RPBE on rescaled rev-vdW-DF2 geometries predicts that subsurface interstitial C under the Al-terminated γ-TiAl(110) surface (indices of the four-atom cell, 1.5 C atoms/nm², most stable site up to 2.15 Å deep) (remark: the same calculation in rev-vdW-DF2 missed its lab check on pure metals) has an absorption energy (C referenced to gas-phase CH4 − 2 H2, negative = exothermic) of 0.75 eV and a relative energy (on-surface carbon taken as zero) of -0.82 eV.
rev-vdW-DF2 gives F absorbed interstitially beneath the Si/Ti mixed-terminated (131) surface of C54-type TiSi2 (axes a < b < c, 1.4 F atoms/nm², most stable site 2.15 to 4.3 Å deep) (remark: this method missed its lab check on pure metals; metastable, as a structure with a displaced host atom lies lower) an energy change on inserting one F atom into the solid from gaseous HF with evolution of ½ H2 gas (negative if energy is released) of 1.80 eV and a relative energy (on-surface fluorine taken as zero) of 3.85 eV.
rev-vdW-DF2 predicts that subsurface interstitial H under the Si-terminated ZrSi2(021) surface (axes c < a < b, 1.6 H atoms/nm², most stable site 2.58 to 5.16 Å deep) (remark: this method missed its lab check on pure metals) has an absorption energy of H relative to ½ H2(g) (negative = exothermic) of 0.65 eV and a relative energy (on-surface hydrogen taken as zero) of 1.13 eV.
r2SCAN+rVV10 on rescaled rev-vdW-DF2 geometries predicts that an interstitial chlorine impurity just beneath the (100) face of tungsten (1.2 Cl atoms/nm², most stable site 2.15 to 4.3 Å deep) (remark: the same calculation in rev-vdW-DF2 missed its lab check on pure metals) has an energy change on inserting one Cl atom into the solid from gaseous HCl with evolution of ½ H2 gas (negative if energy is released) of 8.76 eV and a relative energy (on-surface chlorine taken as zero) of 11.29 eV.
RPBE on rescaled rev-vdW-DF2 geometries predicts that F at a subsurface interstitial site of the N-terminated ε-phase TaN(10-11) surface (1.2 F atoms/nm², most stable site up to 2.15 Å deep) (remark: the same calculation in rev-vdW-DF2 missed its lab check on pure metals; metastable, as a structure with a displaced host atom lies lower) has an energy change on inserting one F atom into the solid from gaseous HF with evolution of ½ H2 gas (negative if energy is released) of 2.29 eV and a relative energy (on-surface fluorine taken as zero) of 4.52 eV.